[r2SCAN meta-GGA] WMo3C2 (P2), neutral O interstitial, 24-atom cell, from the pure elements: defect formation energy = -0.15 eV